Simulation summary

According to r2SCAN, the (001) surface of Zr4CO [P2/m] (ending in O over Zr and, on the other side, ending in Zr over Zr and C) has an average surface energy of 1.56 J/m² and a mean tensile surface stress τ (in-plane average) of 0.2 N/m.